DFT results

| Compound | System | Method | Remark | Stable charge state for EF from EV to EC in Si0.75Ge0.25 [e] |
|---|---|---|---|---|
| V_O near the SiO2/Si0.75Ge0.25(110) interface, Si0.75Ge0.25 strained to Si | distance to interface 1 = 3.5 Å, in a-SiO2, Si coordination number 2 | r2SCAN | one site in one model; shallow levels aren't counted | 0.00 |